First-principles data

monoclinic Cu₅Zn [C2/m, #12]; r2SCAN; mean Bader basin volume (Cu) 11.8 Å³; mean Bader basin volume (Zn) 11.6 Å³
Pd4P [Pm]; r2SCAN; mean Bader basin volume (Pd) 15.7 Å³; mean Bader basin volume (P) 11.2 Å³
tetragonal Rh₂VGe [I4/mmm, #139]; r2SCAN; mean Bader basin volume (Rh) 15.9 Å³; mean Bader basin volume (V) 9.4 Å³; mean Bader basin volume (Ge) 13.4 Å³
monoclinic La₂NH₃ [C2/m, #12]; r2SCAN; mean Bader basin volume (La) 21.8 Å³; mean Bader basin volume (N) 18.6 Å³; mean Bader basin volume (H) 11.7 Å³
tetragonal AcMgTlH [P4/nmm, #129]; r2SCAN; mean Bader basin volume (Ac) 27.1 Å³; mean Bader basin volume (Mg) 9.3 Å³; mean Bader basin volume (Tl) 46.6 Å³; mean Bader basin volume (H) 10.0 Å³
tetragonal NdCo₉Si₂ [I4₁/amd, #141]; r2SCAN; mean Bader basin volume (Nd) 17.4 Å³; mean Bader basin volume (Co) 12.1 Å³; mean Bader basin volume (Si) 11.7 Å³
monoclinic La₇Mg₃Rh₂ [Cm, #8]; r2SCAN; mean Bader basin volume (La) 30.6 Å³; mean Bader basin volume (Mg) 28.2 Å³; mean Bader basin volume (Rh) 30.9 Å³
orthorhombic Sr₂InAs₂ [Cmc2₁, #36]; r²SCAN+rVV10; mean Bader basin volume (Sr) 21.5 Å³; mean Bader basin volume (In) 26.7 Å³; mean Bader basin volume (As) 41.1 Å³
cubic Fe₃NiN [Pm3̄m, #221]; r2SCAN; mean Bader basin volume (Fe) 10.5 Å³; mean Bader basin volume (Ni) 13.7 Å³; mean Bader basin volume (N) 8.2 Å³
monoclinic lithium tetraiodogallate (LiGaI₄) [P2₁/c, #14]; r²SCAN+rVV10; mean Bader basin volume (Li) 4.2 Å³; mean Bader basin volume (Ga) 15.3 Å³; mean Bader basin volume (I) 48.9 Å³
monoclinic K₃Al₂P₃ [P2₁/m, #11]; r²SCAN+rVV10; mean Bader basin volume (K) 22.3 Å³; mean Bader basin volume (Al) 6.3 Å³; mean Bader basin volume (P) 40.6 Å³
orthorhombic BaMo₂F₈ [Immm, #71]; r²SCAN+U; mean Bader basin volume (Ba) 23.0 Å³; mean Bader basin volume (Mo) 13.0 Å³; mean Bader basin volume (F) 14.0 Å³
monoclinic KNd(SO₄)₂ [P2₁/c, #14]; r2SCAN; mean Bader basin volume (K) 19.3 Å³; mean Bader basin volume (Nd) 15.8 Å³; mean Bader basin volume (S) 3.5 Å³; mean Bader basin volume (O) 15.3 Å³
tetragonal VAgAu₆ [P4/mmm, #123]; r2SCAN; mean Bader basin volume (V) 10.9 Å³; mean Bader basin volume (Ag) 15.4 Å³; mean Bader basin volume (Au) 18.6 Å³
orthorhombic YPt₂In [Amm2, #38]; r2SCAN; mean Bader basin volume (Y) 14.3 Å³; mean Bader basin volume (Pt) 24.5 Å³; mean Bader basin volume (In) 18.5 Å³
monoclinic Cr₁₆SiC₄ [C2/m, #12]; r2SCAN; mean Bader basin volume (Cr) 10.8 Å³; mean Bader basin volume (Si) 14.6 Å³; mean Bader basin volume (C) 9.9 Å³